compound, case, method, remark, ΔrH(298 K) [eV]
reaction Ru(CH2CHCHCH2)(PhEt)(g) + 32 O3(g) → Ru(s) + 12 CO2(g) + 32 O2(g) + 8 H2O(g), PhEt: ethylbenzene, ωB97M-V with measured sublimation enthalpies, this method missed its lab check, -130.58
molybdenum film growth reaction Mo(CH2CHCHCH2)3(g) + 12 H2O2(g) → Mo(s) + 12 CO2(g) + 21 H2(g), -, ωB97M-V with measured sublimation enthalpies, this method missed its lab check, -35.26